{"compound": "interstitial C near the interface of nitrided SiO2 on the polar faces of 4H-SiC", "system": "1.2 Å into the amorphous SiO2 from interface 1, the Si face, (0001), of 4H-SiC against nitrided SiO2, bonded to 1 C + 1 H at charge +2, bonded to 1 C + 1 H + 2 Si at charge -2", "method": "HISS", "remark": "one site in one model; the defect moves or rebonds away from this site; not converged with the cell's size; the same calculation in HSE06 missed its lab check", "+2/+1 trap level above the valence band edge of 4H-SiC [eV]": 0.91}